First-principles data

Calculations on a freestanding sheet of SnSTe (P3m1, trigonal) (2-layer) with r²SCAN+rVV10 yield a density of states within about 0.2 eV of the Fermi level of 0.259 states/eV per atom.